the Au-Cu-Sn compound AuCu4Sn in F-43m was studied in RPA@r2SCAN (remark: doubtful: it includes the strain energy of another functional's geometry), where its formation energy from the elements equals -0.01 eV/atom.
Within HSE, the Hf-Zr-Bi compound HfZrBi in I4/mmm is found to have a minimum optical phonon frequency ω_min at the Γ point (imaginary modes negative) of 49.79 1/cm.
Ge2SnTe2Ti in P4mm was studied in GGA-PBEsol, where its minimum optical phonon frequency ω_min at the Γ point (imaginary modes negative) equals 39.54 1/cm.
Ba2SSe3 in P1 was studied in WC (remark: doubtful: it includes the strain energy of another functional's geometry), where its formation energy from the elements equals -1.41 eV/atom.